{"compound": "NbTi₂Zn", "space_group": "I4/mmm, No. 139", "system": "(100) slab, 3.9 Å slab", "method": "HSE06 hybrid DFT", "density of states within about 0.2 eV of the Fermi level [states/eV per atom]": 0.697}
{"compound": "Ga₃Ge₂La₃Mn", "space_group": "P6̄2m, No. 189", "method": "DFT (PBEsol)", "remark": "not the ground state", "density of states within about 0.2 eV of the Fermi level [states/eV per atom]": 0.560, "spin polarisation near the Fermi level [%]": -18.22, "shear modulus (Hill average) [GPa]": 45.65, "Young's modulus (Hill average) [GPa]": 113.2, "elastic constant C11 [GPa]": 106.2, "elastic constant C12 [GPa]": 44.90}
{"compound": "AuHf", "space_group": "P4/nmm", "method": "OFR2", "density of states within about 0.2 eV of the Fermi level [states/eV per atom]": 0.491, "mean Fermi velocity [10⁵ m/s]": 4.987}
{"compound": "Ge₂Nb₂Ni", "space_group": "C2/m, No. 12", "system": "(001) slab, 8.2 Å slab", "method": "DFT (PBEsol)", "density of states within about 0.2 eV of the Fermi level [states/eV per atom]": 0.560}